Computed values

| Formula | Method | G0W0-corrected r2SCAN minimum direct band gap [eV] | r2SCAN-based G0W0 direct–fundamental gap difference [eV] |
|---|---|---|---|
| wolframite-type TaScO₄ | G0W0@r2SCAN | 6.32 | 0.00 |